DFT results

c-indium oxide, Zn replacing In paired with Zn replacing In, charge -1, spin 1/2, on the In site with 6 O at a mean 2.18 Å and the In site with 6 O at a mean 2.19 Å, about C1 symmetry, nucleus: Zn with 6 O at 2.07 to 2.25 Å, part of the defect, 2.07 Å from the atom with the most spin by r2SCAN on HSE06 geometries (remark: this charge is never the stable one; the sign means little, as η is near 1) -> eQV_zz/h (⁶⁷Zn) 6.22 MHz
wurtzite ZnO (P63mc), Mn on Zn's site, charge 0, spin 5/2, about C3v symmetry, nucleus: Zn with 4 O at 1.97 to 1.98 Å, 3.22 Å from the atom with the most spin, mean of 3 alike by r2SCAN on HSE06 geometries -> eQV_zz/h (⁶⁷Zn) 2.20 MHz, Voronoi atomic spin population ρ 0.004 electrons
β-gallium oxide (C2/m), O monovacancy paired with Zn replacing Ga, charge 0, spin 1/2, on the O site with 3 Ga at a mean 1.91 Å and the Ga site with 6 O at a mean 2.00 Å, about C1 symmetry, nucleus: Zn with 5 O at 1.96 to 2.16 Å, part of the defect, 3.38 Å from the atom with the most spin by PBEsol on HSE06 geometries (remark: this charge is never the stable one) -> eQV_zz/h (⁶⁷Zn) 29.2 MHz, Voronoi atomic spin population ρ 0.056 electrons
alpha-Al2O3 (R-3c), Zn on Al's site next to interstitial H, charge +2, spin 1, about C1 symmetry, nucleus: Zn with 3 O at 1.86 to 1.89 Å, part of the defect, 3.12 Å from the atom with the most spin by PBEsol on HSE06 geometries -> eQV_zz/h (⁶⁷Zn) 44.9 MHz, Voronoi atomic spin population ρ 0.004 electrons
cassiterite (tin dioxide), Zn replacing Sn, charge +2, spin 2, about C2v symmetry, nucleus: Zn with 4 O at 1.93 to 2.08 Å, part of the defect, 2.33 Å from the atom with the most spin by r2SCAN on HSE06 geometries (remark: a lower, rearranged state exists) -> eQV_zz/h (⁶⁷Zn) -23.2 MHz, Voronoi atomic spin population ρ 0.042 electrons